Simulation summary

r2SCAN on HSE06 geometries run on monoclinic ZrO2 (space group P21/c), F_O-F_i complex, charge -1, spin 1/2, on the O site with 3 Zr at a mean 2.09 Å, about C1 symmetry, nucleus: Zr with 7 O at 2.07 to 2.32 Å, 3.37 Å from the atom with the most spin (remark: not checked against measurements) finished: e²qQ/h (⁹¹Zr) = -17.1 MHz
PBEsol on HSE06 geometries run on ordered Hf0.5Zr0.5O2 (space group Pc), Al_Hf-W_Hf complex, polar orthorhombic phase, Hf and Zr in alternate (001) planes, charge -2, spin 3/2, about C1 symmetry, nucleus: Zr with 7 O at 2.04 to 2.24 Å, 3.39 Å from the atom with the most spin (remark: not checked against measurements) finished: e²qQ/h (⁹¹Zr) = 16.5 MHz
r2SCAN on HSE06 geometries run on alpha-quartz SiO2, P_Si-Zr_Si complex, charge 0, spin 1/2, about C1 symmetry, nucleus: Zr with 5 O at 1.92 to 2.76 Å, part of the defect, 3.15 Å from the atom with the most spin (remark: this charge is never the stable one) finished: e²qQ/h (⁹¹Zr) = 44.7 MHz, Voronoi spin population of the atom = 0.002 electrons
PBEsol on HSE06 geometries run on ZrSiO4 (space group I41/amd), N on O's site next to P on Si's site, charge -1, spin 1/2, about C1 symmetry, nucleus: Zr with 8 O at 2.20 to 2.32 Å, with the most spin (remark: not checked against measurements; this charge is never the stable one) finished: e²qQ/h (⁹¹Zr) = -36.1 MHz
DD-PBE0 on HSE06 geometries run on cubic Y2O3 (space group Ia-3), Zr_Y-Zr_Y complex, charge -1, spin 1/2, on the Y site with 6 O at a mean 2.28 Å and the Y site with 6 O at a mean 2.28 Å, about C1 symmetry, nucleus: Zr with 6 O at 2.10 to 2.81 Å, part of the defect, 3.49 Å from the atom with the most spin (remark: not checked against measurements) finished: e²qQ/h (⁹¹Zr) = -56.1 MHz
HSE06 run on hexagonal La2O3, Zr_La-V_O complex, charge 0, spin 1/2, on the O site with 4 La at a mean 2.39 Å, about Cs symmetry, nucleus: Zr with 4 O at 2.06 to 2.24 Å, part of the defect and with the most spin (remark: not checked against measurements; this charge is never the stable one) finished: e²qQ/h (⁹¹Zr) = -79.2 MHz, quadrupolar asymmetry parameter ηQ = 0.15
r2SCAN on HSE06 geometries run on α-Al2O3, Ca_Al-Zr_Al complex, charge -1, spin 1/2, about C3 symmetry, nucleus: Zr with 6 O at 2.07 to 2.14 Å, part of the defect and with the most spin (remark: not checked against measurements) finished: e²qQ/h (⁹¹Zr) = 9.93 MHz
r2SCAN on HSE06 geometries run on c-In2O3, Zn_In-Zr_In complex, charge +1, spin 1/2, on the In site with 6 O at a mean 2.19 Å and the In site with 6 O at a mean 2.19 Å, about C1 symmetry, nucleus: Zr with 6 O at 2.06 to 2.19 Å, part of the defect, 6.17 Å from the atom with the most spin finished: e²qQ/h (⁹¹Zr) = 32.8 MHz, Voronoi spin population of the atom = 0.000 electrons
PBEsol on HSE06 geometries run on C (space group Fd-3m), Zr_C, charge -1, spin 1/2, about D2d symmetry, nucleus: Zr with 12 C at 1.93 to 2.60 Å, part of the defect and with the most spin (remark: not checked against measurements) finished: e²qQ/h (⁹¹Zr) = -18.6 MHz